Si–N bond cleavage in the silicon nitride cluster model Si(NH₂)F₂-NHSiH₃ by HF with H₃PO₄ in aqueous solution (3 additional explicit water molecules, 1 M preassociated etchant, associative pathway) was studied in LC-ωPBE-D3(BJ)/SMD//B3LYP-D4 (remark: this method missed its lab check; probably overstates the barrier, as another protonated group would leave first; ωB97M-V's Si-N barriers are far below those from measured etch rates), where its Gibbs energy barrier at 25 °C (largest rise from the reactants or any minimum reached first) equals 89.0 kJ/mol and its log10 of the Eyring rate per bond in s⁻¹ (25 °C, 1 mol/L of preassociated etchant) equals -2.8.

Within LC-ωPBE-D3(BJ)/SMD//B3LYP-D4, aqueous acid attack by H₃O⁺ on cluster-modeled SiO₂ (Si(OSiH₃)(OH)₂-OSiH₃) with hydrolytic Si-O bond rupture (explicit solvation by 4 further H2O, 1 mol dm⁻³ etchant, by an associative mechanism) (remark: this method missed its lab check; probably too high, as the hydronium must stay beside the bond) is found to have a Gibbs energy barrier at 25 °C (largest rise from the reactants or any minimum reached first) of 79.6 kJ/mol and a log10 of the Eyring rate per bond in s⁻¹ (25 °C, 1 mol/L of etchant) of -1.2.

Within ωB97M-V/SMD//B3LYP-D4, the aqueous cleavage of the Si-O bond of Si(OH)2-O in the ring Si(OH)2O(SiH2O) (a cluster model of strained SiO2) by two HF (associative alternative to the most favorable pathway found, 1 M etchant as a preformed complex, 3 added explicit waters) (remark: this method missed its lab check) is found to have a Gibbs energy barrier at 25 °C (largest rise from the reactants or any minimum reached first) of 38.4 kJ/mol.

the aqueous cleavage of the Si-O bond of Si(OH)F2-OH by F⁻ with NH4⁺ (associative alternative to the most favorable pathway found, 1 M etchant as a preformed complex, 3 added explicit waters) was studied in DLPNO-CCSD(T)/CBS//B3LYP-D4 plus ωB97M-V/SMD solvation (remark: this method missed its lab check), where its Gibbs energy barrier at 25 °C (largest rise from the reactants or any minimum reached first) equals 64.7 kJ/mol.

the aqueous cleavage of the Si-N bond of SiF3-NHSiH3 (a cluster model of silicon nitride) by acid hydrolysis with H3O⁺ (2 further explicit waters, etchant at 1 mol/L, an alternative to the lowest path found, associative path) was studied in ωB97M-V/C-PCM//B3LYP-D4 (remark: this method missed its lab check; ωB97M-V's Si-N barriers are far below those from measured etch rates), where its Gibbs energy barrier at 25 °C (largest rise from the reactants or any minimum reached first) equals 62.5 kJ/mol.

Within LC-ωPBE-D3(BJ)/SMD//B3LYP-D4, the oxidation of the Si-Si bond in the silicon cluster model Si(SiH₃)₃-SiH₃ by aqueous H₂O₂/NH₃ (microsolvated by 3 additional waters, 1 M etchant with its components preassociated, oxidation via a stepwise route) (remark: this method missed its lab check) is found to have a Gibbs energy barrier at 25 °C (largest rise from the reactants or any minimum reached first) of 98.8 kJ/mol and a log10 of the Eyring rate per bond in s⁻¹ (25 °C, 1 mol/L of preassociated etchant) of -4.5.

the aqueous cleavage of the Ge-Ge bond of GeH(GeH3)(OH)-GeH3 (a cluster model of germanium) by HF2⁻ with NH4⁺ (3 further explicit waters, etchant at 1 mol/L, its parts already together, direct path with no adduct) was studied in ωB97M-V/C-PCM//B3LYP-D4 (remark: this method missed its lab check; a lower path may exist; ωB97M-V's barriers for Ge and SiGe are far above those from measured etch rates), where its Gibbs energy barrier at 25 °C (largest rise from the reactants or any minimum reached first) equals 138.8 kJ/mol and its log10 of the Eyring rate per bond in s⁻¹ (25 °C, 1 mol/L of preassociated etchant) equals -11.5.

Ti–N bond cleavage in TiF₃-NH₂ (a cluster model of an oxidized titanium nitride surface) by H₃PO₄ in aqueous solution (3 addl. explicit H2O, 1 M etchant, alt. path (not lowest found), ligand association at the metal first) was studied in ωB97M-V/SMD//B3LYP-D4 (remark: this method missed its lab check; the metal has fewer neighbors than in many solids, so may react far more easily than its film; the metal may hold too few waters; ωB97M-V's barriers on metals are below measured ones), where its Gibbs energy barrier at 25 °C (largest rise from the reactants or any minimum reached first) equals 50.6 kJ/mol.

the aqueous cleavage of the Al-O bond of [Al(OH)3-OSi(OH)3]⁻ (a cluster model of a silicate of Al) by HF with H3O⁺ (3 extra explicit H2O, [preassociated etchant] = 1 M, via initial coordination of the entering group to the metal) was studied in ωB97M-V/C-PCM//B3LYP-D4 (remark: this method missed its lab check; the metal has fewer neighbors than in many solids, so may react far more easily than its film; the metal may hold too few waters; ωB97M-V's barriers on metals are below measured ones; forms with a further bridge, which can be much lower, were left out), where its Gibbs energy barrier at 25 °C (largest rise from the reactants or any minimum reached first) equals 46.2 kJ/mol and its log10 of the Eyring rate per bond in s⁻¹ (25 °C, 1 mol/L of preassociated etchant) equals 4.7.

the aqueous cleavage of the Si-O bond of Si(CH3)(OH)2-OSiH3 (a cluster model of a low-k organosilicate) by HF2⁻ (4 further explicit waters, etchant at 1 mol/L, an alternative to the lowest path found, associative path) was studied in ωB97M-V/C-PCM//B3LYP-D4 (remark: this method missed its lab check), where its Gibbs energy barrier at 25 °C (largest rise from the reactants or any minimum reached first) equals 60.6 kJ/mol.

the aqueous oxidation of the Si-H bond of SiH-H on an edge of a ten-atom cage cut from silicon and capped with H, as on a (100) face (a cluster model of silicon) by ClO⁻ (3 extra explicit H2O, [etchant] = 1 M, multistep oxidation pathway) was studied in PBE0-D3(BJ)/SMD//B3LYP-D4 (remark: this method missed its lab check; only the oxidant's O transfer was searched, and its Cl transfer may be much faster), where its Gibbs energy barrier at 25 °C (largest rise from the reactants or any minimum reached first) equals 74.4 kJ/mol and its log10 of the Eyring rate per bond in s⁻¹ (25 °C, 1 mol/L of etchant) equals -0.2.

Within ωB97M-V/SMD//B3LYP-D4, the Al–O bond-breaking step in the wet etching of Al₂O₃ (modeled by the Al(OH)₂(H₂O)-OAl(OH)₂(H₂O) cluster) by aqueous HO₂⁻ with retention of the etchant's O–O bond (plus 3 explicit H2O, etchant conc. 1 M, route beginning with attachment of the incoming group to the metal) (remark: this method missed its lab check; the metal has fewer neighbors than in many solids, so may react far more easily than its film; the metal may hold too few waters; ωB97M-V's barriers on metals are below measured ones; forms with a further bridge, which can be much lower, were left out) is found to have a Gibbs energy barrier at 25 °C (largest rise from the reactants or any minimum reached first) of 42.0 kJ/mol and a log10 of the Eyring rate per bond in s⁻¹ (25 °C, 1 mol/L of etchant) of 5.4.